Calculated properties

SiH$_3$Cl adsorbate on the clean (111) surface of copper, coverage 1.14 per nm², reacted: split into SiH2Cl (on Cu) and H (on Cu), 1 Si-H bond opened / r²SCAN+rVV10 (remark: this method missed its lab check; other products may be lower) / reactive adsorption energy from the gas (negative if exothermic) -1.24 eV